{"compound": "ScZr12Zn3", "space_group": "P4/mmm, tetragonal", "method": "r²SCAN", "position of the reflectivity dip [nm]": 390, "R_min at the reflectivity dip [%]": 49}
{"compound": "La3CuAu2", "space_group": "Cmmm, orthorhombic", "method": "r²SCAN", "position of the reflectivity dip [nm]": 740, "R_min at the reflectivity dip [%]": 53}
{"compound": "LaPd9In2", "space_group": "P4/mmm, tetragonal", "method": "r²SCAN", "position of the reflectivity dip [nm]": 610, "R_min at the reflectivity dip [%]": 54}
{"compound": "Ti2TaCu", "space_group": "P4/mmm", "method": "r²SCAN", "position of the reflectivity dip [nm]": 480, "R_min at the reflectivity dip [%]": 49}
{"compound": "Ta4GeC2Sb", "space_group": "P-6m2", "method": "r²SCAN", "position of the reflectivity dip [nm]": 490, "R_min at the reflectivity dip [%]": 46}
{"compound": "FeRh2Cu2", "space_group": "R-3m, rhombohedral", "method": "r²SCAN", "position of the reflectivity dip [nm]": 660, "R_min at the reflectivity dip [%]": 60}
{"compound": "SrSb2", "space_group": "P2_1/m, monoclinic", "method": "r²SCAN+rVV10", "position of the reflectivity dip [nm]": 600, "R_min at the reflectivity dip [%]": 46}
{"compound": "CuMn2O6", "space_group": "P-31m", "method": "r²SCAN+U+rVV10", "position of the reflectivity dip [nm]": 740, "R_min at the reflectivity dip [%]": 22}
{"compound": "Sc2Ga2Sn", "space_group": "P4/mbm, tetragonal", "method": "r²SCAN", "position of the reflectivity dip [nm]": 390, "R_min at the reflectivity dip [%]": 48}
{"compound": "MnFeCoGe", "space_group": "F-43m, cubic", "method": "r²SCAN", "position of the reflectivity dip [nm]": 600, "R_min at the reflectivity dip [%]": 45}
{"compound": "SrCa2AuN", "space_group": "P4/mmm, tetragonal", "method": "r²SCAN", "position of the reflectivity dip [nm]": 560, "R_min at the reflectivity dip [%]": 13}
{"compound": "CoSnS", "space_group": "Pmn2_1, orthorhombic", "method": "r²SCAN", "position of the reflectivity dip [nm]": 720, "R_min at the reflectivity dip [%]": 48}
{"compound": "BaZrPt", "space_group": "P4/nmm, tetragonal", "method": "r²SCAN", "position of the reflectivity dip [nm]": 520, "R_min at the reflectivity dip [%]": 36}
{"compound": "TaZn3", "space_group": "Pm-3m, cubic", "method": "r²SCAN", "position of the reflectivity dip [nm]": 580, "R_min at the reflectivity dip [%]": 37}
{"compound": "MoFeSb", "space_group": "F-43m", "method": "r²SCAN", "position of the reflectivity dip [nm]": 520, "R_min at the reflectivity dip [%]": 50}
{"compound": "Ru3AlSi2", "space_group": "P4/mmm, tetragonal", "method": "r²SCAN", "position of the reflectivity dip [nm]": 720, "R_min at the reflectivity dip [%]": 20}